Task: estimate the r2SCAN+SOC result for Li₂AlH₅ (P4/mmm, tetragonal).
Answer: ΔH_f -0.14 eV/atom

Task: estimate the OFR2 result for Ag₂SbF₈ (C2/m, monoclinic).
Answer: density of electronic states g(E) within roughly 0.4 eV on either side of the Fermi level 0.268 states/eV per atom

Task: estimate the HSE06 result for Rb₂AgCrI₆ (P3̄m1, trigonal) (alternating spin-up and spin-down (0001) planes).
Answer: largest atomic spin magnetic moment 3.244 μB

Task: estimate the r2SCAN result for MoB (I4₁/amd, tetragonal) (under uniaxial strain of -4.5% in the [001] direction).
Answer: unit cell dimension a 3.153 Å, lattice parameter c 16.20 Å, crystal density 8.801 g/cm³, average nearest-neighbor distance 2.082 Å, distance from molybdenum to the closest atom in its first coordination shell 2.296 Å and d_max from Mo to its first coordination shell 2.382 Å
Experimentally, unstrained MoB (tetragonal, I41/amd) has a = 3.11, c = 16.95 Å. Experimentally, unstrained MoB (α, I41/amd) has a density of 8.65 g/cm³.

Q: What does HSE06 give for KGaBr₆ (P1, triclinic) (under uniaxial strain of -3% in the [001] direction)?
A: The theoretical VBM–CBM gap is 3.38 eV.

Task: estimate the BLYP result for Li₂PbF₆ (P3̄1m, trigonal).
Answer: electron band mass 0.87 m_0

Task: estimate the LDA result for IrCu₃Al₄ (Cmmm, orthorhombic).
Answer: density of electronic states g(E) within roughly 0.2 eV on either side of the Fermi level 0.231 states/eV per atom

Task: estimate the PET-OMat-S (machine-learned potential) result for LaCoGe₂ (Cmcm, orthorhombic).
Answer: cell volume per atom 19.5 Å^3/atom